Compound & Symmetry & System & Method & Result & experiment \\
\hline
hexagonal Nb₃Mg₂Tb₂NaB₁₂ & P-6m2, no. 187 & - & r2SCAN+rVV10 & density 5.75 g/cm³; energy above competing phases 45 meV/atom; states at Fermi level 0.16 per eV per atom & - \\
monoclinic Bi₂SCl₄ & P2₁/m, no. 11 & - & r2SCAN+rVV10 & density 5.54 g/cm³; energy above competing phases 23 meV/atom; cohesive energy 2.95 eV/atom & - \\
ZrRhAs & Pnma & - & r2SCAN meta-GGA & density 9.02 g/cm³; energy above competing phases -122 meV/atom; cohesive energy 5.83 eV/atom; states at Fermi level 0.07 per eV per atom & - \\
SrBe2SiO5 & P31c & - & r2SCAN meta-GGA & density 4.07 g/cm³; energy above competing phases 173 meV/atom; cohesive energy 6.11 eV/atom & - \\
triclinic WVBiO₇ & P-1, no. 2 & - & r2SCAN+rVV10 & density 7.29 g/cm³; energy above competing phases 39 meV/atom; cohesive energy 5.78 eV/atom & - \\
RbIO4 & I41/a & no spin & r2SCAN+rVV10 & density 4.16 g/cm³; cohesive energy 3.08 eV/atom & RbIO4 (I41/a): density = 3.918 g/cm³ (289 K) \\
HgCd2ZnO4 & Pmn21 & - & r2SCAN meta-GGA & density 7.52 g/cm³; energy above competing phases 94 meV/atom; cohesive energy 2.99 eV/atom & - \\
rhombohedral Sn₂Cu₄I & R-3m, no. 166 & - & r2SCAN+rVV10 & density 7.46 g/cm³; energy above competing phases 189 meV/atom; cohesive energy 3.49 eV/atom; states at Fermi level 0.39 per eV per atom & - \\
LiB18N18 & C2/m & - & r2SCAN+D4 & density 2.34 g/cm³; energy above competing phases 52 meV/atom; states at Fermi level 0.15 per eV per atom & - \\
monoclinic Nd₂As₃Se & P2₁/m, no. 11 & - & r2SCAN+rVV10 & density 6.96 g/cm³; energy above competing phases 60 meV/atom; states at Fermi level 0.23 per eV per atom & - \\
Lu3AlS6 & Ia-3 & - & r2SCAN meta-GGA & density 5.54 g/cm³; cohesive energy 5.41 eV/atom & - \\
hexagonal CsGe₆Nb₂₄Te₂₄ & P-62m, no. 189 & - & r2SCAN+rVV10 & density 6.23 g/cm³; energy above competing phases 12 meV/atom; cohesive energy 5.11 eV/atom; states at Fermi level 0.12 per eV per atom & - \\
triclinic Ni₆OF₁₀ & P-1, no. 2 & - & r2SCAN+U & density 4.92 g/cm³; energy above competing phases 50 meV/atom & - \\
CrSn6Ge6Te13 & P1 & - & GGA-PBEsol & density 6.56 g/cm³; energy above competing phases 46 meV/atom; states at Fermi level 0.16 per eV per atom & - \\
monoclinic Al₄Ag₃Ta₄C₂ & Pm, no. 6 & - & r2SCAN meta-GGA & density 9.84 g/cm³; energy above competing phases 47 meV/atom; cohesive energy 5.76 eV/atom; states at Fermi level 0.29 per eV per atom & - \\
hexagonal WMgN₂ & P-6m2, no. 187 & - & r2SCAN meta-GGA & density 10.06 g/cm³; cohesive energy 5.86 eV/atom & - \\
monoclinic Nb₁₁CoAs₄Te₁₂ & Pm, no. 6 & - & r2SCAN meta-GGA & density 7.08 g/cm³; energy above competing phases 48 meV/atom; cohesive energy 4.64 eV/atom; states at Fermi level 0.35 per eV per atom & - \\
tetragonal Al₂Ir₆Sc₆BaSb₂ & P-4m2, no. 115 & - & r2SCAN meta-GGA & density 9.19 g/cm³; energy above competing phases 36 meV/atom; cohesive energy 5.87 eV/atom; states at Fermi level 0.10 per eV per atom & - \\
cubic InPdSb & F-43m, no. 216 & - & r2SCAN meta-GGA & density 8.40 g/cm³; energy above competing phases 34 meV/atom; cohesive energy 3.42 eV/atom; states at Fermi level 0.32 per eV per atom & - \\
cubic IrNi₆Sb & Fm-3m, no. 225 & - & r2SCAN meta-GGA & density 11.43 g/cm³; energy above competing phases 78 meV/atom; cohesive energy 4.70 eV/atom; states at Fermi level 0.93 per eV per atom & - \\
monoclinic VO₂ & P2₁/c, no. 14 & - & r2SCAN+U & density 4.64 g/cm³; energy above competing phases 9 meV/atom & density = 4.65 g/cm³ (monoclinic, X-ray density) \\
orthorhombic Ta₂Sr₂O₇ & Cmcm, no. 63 & - & r2SCAN+rVV10 & density 7.07 g/cm³; energy above competing phases -3 meV/atom; cohesive energy 7.06 eV/atom & - \\
TaW2In & P4/nmm & - & r2SCAN+rVV10 & density 15.08 g/cm³; energy above competing phases 207 meV/atom; cohesive energy 6.80 eV/atom; states at Fermi level 0.73 per eV per atom & - \\
Ni5CuZn2N & P4/mmm & - & r2SCAN meta-GGA & density 8.67 g/cm³; energy above competing phases -1 meV/atom; cohesive energy 4.04 eV/atom; states at Fermi level 0.41 per eV per atom & - \\